## Hg4S4SeTe3Zn4 (P3m1, No. 156)
r²SCAN results
remark: doubtful: it includes the strain energy of another functional's geometry
formation enthalpy: -0.44 eV/atom

## intermetallic ZrZn3 (P63/mmc, No. 194)
MACE-MPA-0 (machine-learned potential) results
formation enthalpy: -0.29 eV/atom

## Cd4S2SeTe (Pmm2, No. 25)
GGA-PBEsol results
formation enthalpy: -0.53 eV/atom

## LaY3Sc4O12 (Pm)
GGA-PBEsol results
formation enthalpy: -3.65 eV/atom